{"formula": "amorphous Zr0.75La0.25Ox", "xc": "r²SCAN with HSE06's shift", "remark": "a learned potential made the glass", "theoretical Tauc gap [eV]": 5.14, "refractive index at 633 nm": 2.143}
{"formula": "amorphous Si-B-O-N (cation ratio Si:B = 53:47, N/(N+O) = 0.1)", "xc": "r²SCAN with HSE06's shift", "remark": "a learned potential made the glass", "theoretical Tauc gap [eV]": 6.33, "refractive index at 633 nm": 1.515}
{"formula": "amorphous Ge50As12S22Se16", "xc": "r²SCAN with HSE06's shift", "remark": "a learned potential made the glass; this method failed a lab check: Tauc gap, between like materials", "theoretical Tauc gap [eV]": 0.761}
{"formula": "amorphous Zr-O-N (N/(N+O) = 0.06)", "xc": "r²SCAN with HSE06's shift", "remark": "a learned potential made the glass", "theoretical Tauc gap [eV]": 4.19, "refractive index at 633 nm": 2.269}
{"formula": "amorphous Ge–Te–Se (25 at.% Ge, 29 at.% Te and 46 at.% Se)", "xc": "r²SCAN with HSE06's shift", "remark": "a learned potential made the glass; this method failed a lab check: Tauc gap, between like materials", "theoretical Tauc gap [eV]": 1.12}
{"formula": "amorphous P–Se–S (5 at.% P, 51 at.% Se and 44 at.% S)", "xc": "r²SCAN with HSE06's shift", "remark": "a learned potential made the glass; this method failed a lab check: Tauc gap, between like materials", "theoretical Tauc gap [eV]": 1.85}
{"formula": "amorphous Hf0.6Y0.34Si0.06Ox", "xc": "r²SCAN with HSE06's shift", "remark": "a learned potential made the glass", "theoretical Tauc gap [eV]": 5.55, "refractive index at 633 nm": 2.043}
{"formula": "amorphous Si0.5K0.28P0.22Ox", "xc": "r²SCAN with HSE06's shift", "remark": "a learned potential made the glass", "theoretical Tauc gap [eV]": 6.69, "refractive index at 633 nm": 1.468}
{"formula": "amorphous SiBOx (Si:B = 85:15)", "xc": "r²SCAN with HSE06's shift", "remark": "a learned potential made the glass", "theoretical Tauc gap [eV]": 8.48, "refractive index at 633 nm": 1.447}
{"formula": "amorphous Ta0.5Bi0.42Ti0.08Ox", "xc": "r²SCAN with HSE06's shift", "remark": "a learned potential made the glass", "theoretical Tauc gap [eV]": 3.99, "refractive index at 633 nm": 2.283}
{"formula": "amorphous Si-Al-O-N (cation ratio Si:Al = 78:22, N/(N+O) = 0.5)", "xc": "r²SCAN with HSE06's shift", "remark": "a learned potential made the glass", "theoretical Tauc gap [eV]": 5.07, "refractive index at 633 nm": 1.820}
{"formula": "amorphous Hf57Ti23Mg20 oxide", "xc": "r²SCAN with HSE06's shift", "remark": "a learned potential made the glass", "theoretical Tauc gap [eV]": 4.56, "refractive index at 633 nm": 2.098}
{"formula": "amorphous Si-B-O-N (cation ratio Si:B = 76:24, N/(N+O) = 0.3)", "xc": "r²SCAN with HSE06's shift", "remark": "a learned potential made the glass", "theoretical Tauc gap [eV]": 5.18, "refractive index at 633 nm": 1.632}
{"formula": "amorphous Sb40P9Se51", "xc": "r²SCAN with HSE06's shift", "remark": "a learned potential made the glass; this method failed a lab check: Tauc gap, between like materials", "theoretical Tauc gap [eV]": 1.15}
{"formula": "amorphous Hf0.49Ta0.32Lu0.19Ox", "xc": "r²SCAN with HSE06's shift", "remark": "a learned potential made the glass", "theoretical Tauc gap [eV]": 4.99, "refractive index at 633 nm": 2.067}
{"formula": "amorphous arsenic-antimony-tellurium-selenium (25 at.% As, 25 at.% Sb, 25 at.% Te and 25 at.% Se)", "xc": "r²SCAN with HSE06's shift", "remark": "a learned potential made the glass; this method failed a lab check: Tauc gap, between like materials", "theoretical Tauc gap [eV]": 0.879}
{"formula": "amorphous Si-O-N (N/(N+O) = 0.23)", "xc": "r²SCAN with HSE06's shift", "remark": "a learned potential made the glass", "theoretical Tauc gap [eV]": 5.48, "refractive index at 633 nm": 1.578}
{"formula": "amorphous Sb56Si13Te31", "xc": "r²SCAN with HSE06's shift", "remark": "a learned potential made the glass; this method failed a lab check: Tauc gap, between like materials", "theoretical Tauc gap [eV]": 0.440}
{"formula": "amorphous Al0.61Hf0.39Ox", "xc": "r²SCAN with HSE06's shift", "remark": "a learned potential made the glass", "theoretical Tauc gap [eV]": 5.79, "refractive index at 633 nm": 1.871}
{"formula": "amorphous Al0.38Hf0.38Ta0.24Ox", "xc": "r²SCAN with HSE06's shift", "remark": "a learned potential made the glass", "theoretical Tauc gap [eV]": 4.93, "refractive index at 633 nm": 1.987}
{"formula": "amorphous Ta50Ti44Bi6 oxide", "xc": "r²SCAN with HSE06's shift", "remark": "a learned potential made the glass", "theoretical Tauc gap [eV]": 4.16, "refractive index at 633 nm": 2.239}
{"formula": "amorphous P–Se (14 at.% P and 86 at.% Se)", "xc": "r²SCAN with HSE06's shift", "remark": "a learned potential made the glass; this method failed a lab check: Tauc gap, between like materials", "theoretical Tauc gap [eV]": 1.44}
{"formula": "amorphous Ge–Te (27 at.% Ge and 73 at.% Te)", "xc": "r²SCAN with HSE06's shift", "remark": "a learned potential made the glass; this method failed a lab check: Tauc gap, between like materials", "theoretical Tauc gap [eV]": 0.617}
{"formula": "amorphous B0.38Y0.34Si0.28Ox", "xc": "r²SCAN with HSE06's shift", "remark": "a learned potential made the glass", "theoretical Tauc gap [eV]": 6.63, "refractive index at 633 nm": 1.698}
{"formula": "amorphous Ge–Sb–Te–Se (25 at.% Ge, 20 at.% Sb, 22 at.% Te and 33 at.% Se)", "xc": "r²SCAN with HSE06's shift", "remark": "a learned potential made the glass; this method failed a lab check: Tauc gap, between like materials", "theoretical Tauc gap [eV]": 0.907}
{"formula": "amorphous Sb50As11Se39", "xc": "r²SCAN with HSE06's shift", "remark": "a learned potential made the glass; this method failed a lab check: Tauc gap, between like materials", "theoretical Tauc gap [eV]": 0.652}
{"formula": "amorphous Y0.38B0.31Si0.31Ox", "xc": "r²SCAN with HSE06's shift", "remark": "a learned potential made the glass", "theoretical Tauc gap [eV]": 6.47, "refractive index at 633 nm": 1.702}
{"formula": "amorphous Si-Al-B-O-N (cation ratio Si:Al:B = 63:27:10, N/(N+O) = 0.58)", "xc": "r²SCAN with HSE06's shift", "remark": "a learned potential made the glass", "theoretical Tauc gap [eV]": 5.05, "refractive index at 633 nm": 1.843}
{"formula": "amorphous TaZrOx (Ta:Zr = 87:13)", "xc": "r²SCAN with HSE06's shift", "remark": "a learned potential made the glass", "theoretical Tauc gap [eV]": 4.72, "refractive index at 633 nm": 2.112}
{"formula": "amorphous HfTiOx (Hf:Ti = 57:43)", "xc": "r²SCAN with HSE06's shift", "remark": "a learned potential made the glass", "theoretical Tauc gap [eV]": 4.13, "refractive index at 633 nm": 2.223}
{"formula": "amorphous Zr0.5Bi0.39Nb0.11Ox", "xc": "r²SCAN with HSE06's shift", "remark": "a learned potential made the glass", "theoretical Tauc gap [eV]": 3.74, "refractive index at 633 nm": 2.324}
{"formula": "amorphous Sn–Ge–As–S (6 at.% Sn, 50 at.% Ge, 13 at.% As and 31 at.% S)", "xc": "r²SCAN with HSE06's shift", "remark": "a learned potential made the glass; this method failed a lab check: Tauc gap, between like materials", "theoretical Tauc gap [eV]": 0.491}